Task: estimate the r2SCAN with semicore states result for the 24 Zn atoms in low-density a-InGaZnO$_{4}$ model with ρ = 5.24 g·cm⁻³ (non-defective cell, melt-quench realization 7) (remark: such values missed their lab check; a learned potential made the glass).
Answer: mean size of the quadrupole coupling C_Q of ⁶⁷Zn (over all) 24.1 MHz and mean size of the quadrupole coupling C_Q of ⁶⁷Zn (over the 23 bonded to 4 O) 24.6 MHz

Q: What does HISS give for V_N near the Al$_{0.25}$Ga$_{0.75}$N/GaN(0001) interface, with the Al$_{0.25}$Ga$_{0.75}$N pseudomorphic (4.1 Å into the Al0.25Ga0.75N from interface 2, the N face, (000-1), of GaN against Al0.25Ga0.75N, at a site bonded to 1 Al + 3 Ga) (remark: one site in one model; the same calculation in HSE06 missed its lab check)?
A: The transition level above valence band of GaN (+3/+1) is 0.84 eV, the transition level above valence band of GaN (+1/0) is 3.58 eV and the transition level above valence band of GaN (0/-1) is 3.77 eV.

Q: What does dielectric-dependent range-separated hybrid r2SCAN give for F_Te in free-standing monolayer 2H-WTe$_{2}$ (remark: the defect holds the carrier little better than the perfect sheet does; such values missed their lab check)?
A: The transition level above valence band (-1/-2) is 2.10 eV, the transition level below conduction band (-1/-2) is -0.20 eV and the transition level relative to the vacuum level (-1/-2) is -3.10 eV.

Task: estimate the r2SCAN+rVV10 result for Y/Ge co-doped Hf$_{0.5}$Zr$_{0.5}$O$_{2}$ (12.5/6.25 cat.%, antipolar o-phase, Pbca) with 3.12% of its O sites vacant for charge balance (fully relaxed Hf$_{13}$Zr$_{13}$Y$_{4}$Ge$_{2}$O$_{62}$ supercell, one special quasi-random structure) (remark: not checked against measurements).
Answer: shortest edge of the pseudocubic cell 5.042 Å, middle edge of the pseudocubic cell 5.107 Å and longest edge of the pseudocubic cell 5.239 Å

Q: What does TASK give for a regular C-C bond with added 2 H near the interface of SiO2 on the polar faces of 4H-SiC (model 4) (in the 4H-SiC, 1.1 Å away from interface 1 with SiO$_{2}$, Si face (0001)) (remark: one site in one model; shallow levels aren't counted; the defect moves or rebonds away from this site)?
A: The stable charge across the gap of 4H-SiC is 0.00 e.

Q: What does HSE06 on r2SCAN geometries give for an O atom (bonded to 1 In and 2 Ga; 3.59 Å from the defect) at an O vacancy (charge +2; the missing O was bonded to 1 In and 2 Ga; nearest metals Ga at 2.0 Å, In at 2.4 Å, Ga at 2.6 Å, Zn at 2.6 Å and In at 3.2 Å) in a-InGaZnO (In:Ga:Zn = 1:2:1) (remark: such values missed their lab check; a learned potential made the glass; includes a lasting rearrangement of the glass)?
A: The quadrupole coupling C_Q of ¹⁷O is 5.38 MHz.

Q: What does harmonic transition-state theory on optB88-vdW//rev-vdW-DF2 give for the reaction TiBr4* + SiH3* → TiBr3* + SiH3Br* on Si-terminated TiSi(210) (axes b < c < a) (remark: the same calculation in rev-vdW-DF2 missed its lab check on barriers; a lower minimum lies just before the saddle)?
A: The log10 of the forward rate constant in s⁻¹ (200 °C, per site at unit coverages) is 5.3, the log10 of the forward rate constant in s⁻¹ (300 °C, per site at unit coverages) is 6.6 and the log10 of the forward rate constant in s⁻¹ (400 °C, per site at unit coverages) is 7.6.

Task: estimate the HSE06 on r2SCAN+rVV10 geometries result for an unsupported 4-cation-layer Hf$_{0.5}$Zr$_{0.5}$O$_{2}$ (110) slab cleaved from the tetragonal P42/nmc phase (orientation given for a 3.6 × 3.6 × 5.2 Å bulk cell, Hf planes alternating with Zr planes, adsorbate-free, no symmetry breaking allowed) (remark: not checked against measurements).
Answer: energy of the crystal that it was cut from relative to the bulk monoclinic (P21/c) phase 124.8 meV per cation

Q: What does r2SCAN+rVV10//rev-vdW-DF2 give for the ALD surface step NiCl$_{2}$* + H* → NiCl* + HCl* on the Ni-terminated δ-Ni$_{2}$Si(100) slab (b < a < c convention) (remark: this method puts whole depositions too far uphill)?
A: The reaction energy (each species adsorbed separately) is 0.91 eV.

Q: What does transition-state theory on HSE06-D3(BJ)//r2SCAN+rVV10 with a ωB97M-V cluster correction give for the reaction GeCl4(g) → GeCl3* + Cl* (dissociative adsorption) at the two atoms of one dimer (bare Si and bare Si) on Si(001)-(2×1):H surface, apart from the reacting sites (2.36 nm² supercell) (remark: r2SCAN+rVV10 missed its lab check on barriers)?
A: The log10 of the rate constant of crossing the barrier in s⁻¹ (from the adsorbed state, 800 °C) is 10.9 and the log10 of the rate constant of crossing the barrier in s⁻¹ (from the adsorbed state, 1000 °C) is 11.1.

Task: estimate the transition-state theory on HSE06-D3(BJ)//r2SCAN+rVV10 result for MoF6 adsorbed on a full inhibitor layer of trimethoxy(propyl)silane (bound by Si(nPr)(OMe)3 + H* → SiC5H13O2* + CH4O; 2.8 per nm²), less one molecule per cell, on a-SiO$_{2}$ with an OH site density of 4.1 sites/nm² (A = 1.45 nm², P = 10 Pa) (remark: not checked against measurements; one patch of a glass that a learned potential made; the slab has a lower form; with estimated vibrations).
Answer: log10 of the equilibrium fractional coverage by the intact molecule, ignoring reactions (400 °C) -8.3

Task: estimate the ωB97M-V//ωB97X-D3(BJ) result for loss of F⁺ from gas-phase MoHF⁺ leaving neutral MoH (remark: not checked against measurements).
Answer: dissociation energy at 0 K 14.07 eV

Q: What does ωB97M-V//ωB97X-D3(BJ) give for gaseous CdH2 (name: cadmium dihydride)?
A: The change in the cation's energy on relaxing from the neutral's geometry is -0.17 eV.

Task: estimate the rev-vdW-DF2 result for the reaction Rh(CH2CHCH2)* → Rh(CH2CCH2)* + H* on Si-terminated MnP-type RhSi(011) (axes b < a < c) (remark: the barrier may be too low, as DFT didn't follow the whole path).
Answer: C-H distance in the transition state (breaking bond) 1.62 Å, magnitude of the transition state's imaginary frequency (rigid slab) 678 cm-1, net Bader charge on the adsorbate in the transition state -0.41 e and zero-point correction to the forward barrier -0.18 eV

Q: What does rev-vdW-DF2 give for the dissociation of adsorbed BHCl$_{2}$ into adsorbed BHCl and Cl on Cu(111) (remark: this method missed its lab check)?
A: The activation barrier from the adsorbed reactant is 0.22 eV and the energy of the transition state relative to the gas-phase reactant is -0.45 eV.

Q: What does rev-vdW-DF2 give for gaseous Mn(CO)5H (from the crystal with space group C2/c, 4 formula units per primitive cell)?
A: The dipole moment is 0.15 D, the lowest harmonic wavenumber is 28 cm-1 and the mean Mn-C bond length is 1.834 Å.

Q: What does r2SCAN-D4//ωB97X-D3(BJ) give for the gas-phase dissociative ionization e⁻ + Ru(allyl)Br(CO) → Ru(allyl)Br + CO⁺ + 2 e⁻ (remark: not checked against measurements)?
A: The thermochemical threshold energy at 0 K is 16.20 eV.

Task: estimate the HSE06 on r2SCAN geometries result for β-Ga2O3 (C2/m) with Mo on 4.17% of the Ga sites (1.6×10²¹ cm⁻³) (periodic array of neutral dopants, site beside 6 O, at the undoped r2SCAN lattice, no spin-orbit coupling) (remark: not checked against measurements; one dopant per cell can't show mixed charge states).
Answer: number of free carriers per dopant in the host's bands 0.00

Task: estimate the r2SCAN+rVV10 result for Gd-doped wurtzite Ga$_{0.75}$Sc$_{0.25}$N with Gd on 4.17% of cation sites (fully relaxed Ga$_{34}$Sc$_{12}$Gd$_{2}$N$_{48}$ supercell, one special quasi-random structure).
Answer: mean Bader charge of Ga 1.64 e, mean Bader charge of Sc 1.89 e, mean Bader charge of Gd 1.89 e and mean Bader charge of N -1.72 e

Task: estimate the PBE0-D3(BJ)/SMD//B3LYP-D4 with no outer waters and a literature proton hydration energy result for the aqueous half-reaction [RuF(OH)(H2O)4]²⁺ + e⁻ ⇌ [RuF(OH)(H2O)4]⁺ (remark: the same calculation in ωB97M-V/SMD missed its lab check; the method's mean absolute error on like measurements is 0.38 V).
Answer: standard reduction potential vs SHE 1.34 V

Task: estimate the r²SCAN result for zinc on the Al sublattice at the Σ3 (112)[1$\bar{1}$0] symmetric tilt grain boundary in NiAl with the CsCl structure (with 1.24 solute atoms per square nanometre).
Answer: shortest Zn-Ni distance 2.46 Å, shortest Zn-Al distance 2.54 Å and expansion normal to the boundary, relative to the clean one -0.01 Å

Task: estimate the PBE0-D3(BJ)//ωB97X-D3(BJ) result for the gas-phase dissociative electron attachment e⁻ + ZrCp(NMe2)2 → Zr(NMe2)2⁻ + Cp (remark: not checked against measurements).
Answer: thermochemical threshold energy at 0 K 4.08 eV

Q: What does RPBE-D3//r2SCAN+rVV10 give for BuPO3H2 adsorbed on Si0.5Ge0.5(100)-(2×1), with one H on each dimer atom (coverage 0.41 per nm², reacted: split into C4H10PO3 (on Si) and H (on Ge), 1 O-H bond opened) (remark: not checked against measurements; one random arrangement of the alloy; other products may be lower)?
A: The reactive adsorption energy from the gas (negative if exothermic) is -0.97 eV.

Task: estimate the DD-r2SCAN result for S on O's site in monoclinic HfO2 (space group P21/c) (on the O site with 3 Hf neighbours at a mean 2.08 Å, net spin 0 μB at charge +4 and 1 μB at charge +3, in a metastable form at charge +3) (remark: it has rearranged away from the named sites; the same atoms are lower as another defect; one charge is never the lowest (negative U)).
Answer: mass-weighted displacement ΔQ between the charge states (+4/+3) 5.48 amu^½ Å and largest displacement of an atom between the charge states (+4/+3) 0.59 Å

Task: estimate the HSE06 on r2SCAN geometries result for an O atom (bonded to 2 In and 1 Ga; 2.68 Å from the defect) at an O vacancy holding one H (charge -1; as H on metal; the missing O was bonded to 3 In and 1 Ga; nearest metals Ga at 1.6 Å, In at 2.2 Å, In at 2.4 Å, In at 2.5 Å and Ga at 3.4 Å) in amorphous In-Ga-Zn oxide (In:Ga:Zn = 2:1:2) (remark: such values missed their lab check; a learned potential made the glass; the structure isn't a minimum in HSE06; it may ionize in a larger cell; metals trap two of the electrons, and in HSE06 such forms are almost never as stable as charge +1).
Answer: quadrupole coupling C_Q of ¹⁷O 5.61 MHz

Task: estimate the r²SCAN result for a Co$_{\mathrm{Ta}}$ center in TiTaN$_{2}$ (titanium tantalum nitride) (space group I4$_{1}$/amd) (atomically ordered alloy).
Answer: Bader charge of Co 0.90 e, magnetic moment of Co 1.94 μB, relaxation volume -0.7 Å³ and shortest Co-N distance 2.17 Å

Task: estimate the r2SCAN+rVV10 result for In-doped wurtzite Al$_{0.75}$Sc$_{0.25}$N with In on 4.17% of cation sites (no applied stress, one quasirandom Al$_{34}$Sc$_{12}$In$_{2}$N$_{48}$ supercell, single-domain homogeneous reversal by way of the h-BN-type structure).
Answer: volume per cation site (at the transition state) 21.72 Å³, c/a ratio (at the transition state) 1.281 and calculated band gap (at the transition state) 2.33 eV

Q: What does CCSD(T)//ωB97X-D3(BJ) give for gaseous IrBr3 (name: iridium tribromide) (remark: not checked against measurements; a ground state's spin is unsure)?
A: The adiabatic ionization energy is 9.14 eV, the adiabatic electron affinity is 3.44 eV and the anion vertical detachment energy is 3.56 eV.

Q: What does RPBE//rev-vdW-DF2 give for the elementary step Al(CH$_{3}$)ClF* → Al(CH$_{3}$)F* + Cl* on the Al-terminated (110) surface of γ-TiAl (remark: this method puts whole depositions too far uphill)?
A: The reaction energy (each species adsorbed separately) is 0.20 eV.

Q: What does r2SCAN+rVV10 give for AlMe2Cl adsorbed on bare monoclinic ZrO2(001) (coverage 0.93 per nm², intact) (remark: not checked against measurements; the surface is metastable, as it has a lower form; at best metastable, as a reacted form is lower in r2SCAN+rVV10; a bond of the surface opens)?
A: The adsorption energy (against half a free [AlMe2Cl]2 molecule) is -2.51 eV.

Task: estimate the scalar-relativistic r2SCAN result for a two-atom system of uncharged Li and Ge in free space (most stable electronic state found).
Answer: highest occupied orbital energy (0.7 Å apart) -5.39 eV, highest occupied orbital energy (0.8 Å apart) -5.20 eV, highest occupied orbital energy (0.9 Å apart) -5.00 eV, highest occupied orbital energy (1 Å apart) -4.81 eV, highest occupied orbital energy (1.1 Å apart) -4.60 eV and highest occupied orbital energy (1.2 Å apart) -4.41 eV

Q: What does RPBE//rev-vdW-DF2 give for the elementary step CNH$_{2}$* → CNH* + H* over the silicon-terminated (021) facet of C49-phase TiSi$_{2}$ (axis convention a < c < b)?
A: The activation barrier from the adsorbed reactant is 1.12 eV.